DFT results

crystal, symmetry, case, functional, CBM depth below vacuum [eV]
GaB2As3, Cmc2_1, "(110) face, 16.1 Å thick film", PBE+D4, 3.8